First-principles data

ZnSiO3 (zinc metasilicate) [R32], neutral point defect v_O (2-fold site), 40-atom cell by DFT (PBE) -> avg. 1NN radial relaxation around the defect (+ outward, − inward) 0.192 angstrom, max. displacement of host atoms 0.396 angstrom
ordered Zr0.25Ti0.75Si2 [Amm2], neutral point defect Zr_Ti (site 1 of 2), 36-atom cell by revPBE -> D(E) averaged from about 0.4 eV below to about 0.4 eV above E_F 0.279 states/eV per atom
defect chalcopyrite HgIn2Te4 [I-4], neutral In vacancy (site 1 of 2), 35-atom cell by DFT (PBEsol) -> avg. 1NN radial relaxation around the defect (+ outward, − inward) -0.742 angstrom, max. displacement of host atoms 0.931 angstrom
Au5Sb (gold antimonide) [R32], point defect Si_Sb, 1 in 4 by DFT (PBEsol) (remark: doubtful) -> ΔE_sub 0.05 eV
SrPtGe3 (strontium platinum germanide) [I4mm], (100) surface, 6.7 Å film by DFT-LDA -> electron work function 4.20 eV
In4GaAlP6 (indium gallium aluminum phosphide) [Pm] by HSE06@PBE -> calculated band gap E_g 1.51 eV
ordered HgSe0.5Te0.5 (11-20) [R3m], 4.6 Å film by DFT (PBE) -> γ_surf 0.07 J/m^2
Al5Ga3C2O8 [P1] by MACE-MPA-0 (machine-learned potential) -> volume per atom 13.1 Å3/atom
ordered In0.6Ga0.4P0.2As0.8 (100) [Imm2], 8.4 Å film by DFT-LDA (remark: doubtful: it includes the strain energy of another functional's geometry) -> γ_surf 0.67 J/m^2
C49 titanium disilicide (100) [Cmcm], 7.0 Å film by DFT (PBEsol) -> γ_surf 2.22 J/m^2
ordered W0.75Mo0.25Si2 [P2/m] by DFT (PBEsol) -> D(E) averaged from about 0.4 eV below to about 0.4 eV above E_F 0.128 states/eV per atom
Co1 Ge1 Pt1 Si1 [Pmc21] by DFT (PBEsol) -> E_f -0.55 eV atom⁻¹
PtCoCuNi5 [I212121] by PET-OMat-S (machine-learned potential) -> bulk modulus B_0 195 GPa
ordered SrNiSi0.5Ge0.5 [Pmm2], neutral point defect v_Ni (next to 1 Ge and 2 Si), 24-atom cell by DFT (PBE) -> D(E) averaged from about 0.4 eV below to about 0.4 eV above E_F 0.775 states/eV per atom
Ti2N2O [Cmc21], (110) surface, 15.4 Å film by DFT (PBE) -> E_vac − E_CBM 2.56 eV
SrCuO2 (strontium copper oxide) [Cmcm] by DFT (PBEsol) -> D(E) averaged from about 0.2 eV below to about 0.2 eV above E_F 0.170 states/eV per atom
ordered PbS0.75Se0.25 (11-20) [R-3m], 6.3 Å film by DFT (PBEsol) -> electron work function 4.27 eV
Ti-Mo compound TiMo4 [Fmmm], (010) surface, 6.8 Å film by EAM (force field) -> γ_surf 2.00 J/m^2
elpasolite Rb2KCrF6 (110), 9.5 Å film by DFT (PBE) -> magnetic moment per atom 0.30 μB/atom
CuCrS2 (copper chromium disulfide) [R3m], (11-20) surface, 6.9 Å film by PBE+U -> magnetic moment per atom 0.75 μB/atom
hexagonal Sc3In [P63/mmc], point defect Pb_In, 25% Pb by r2SCAN meta-GGA (remark: doubtful) -> D(E) averaged from about 0.4 eV below to about 0.4 eV above E_F 1.346 states/eV per atom
ferroelectric orthorhombic hafnium oxide (100), 10.4 Å film by DFT (PBE) -> E_vac − E_CBM 2.93 eV [experimental value: HfO2 (phase not stated): electron affinity 2.5 eV]
bcc tantalum (111), 9.6 Å film by DFT (PBE) -> D(E) averaged from about 0.2 eV below to about 0.2 eV above E_F 1.241 states/eV per atom
ScInGaN3 (scandium indium gallium nitride) [P3m1], neutral point defect In_Ga, 24-atom cell by DFT (PBE) -> avg. 1NN radial relaxation around the defect (+ outward, − inward) 0.139 angstrom, max. displacement of host atoms 0.147 angstrom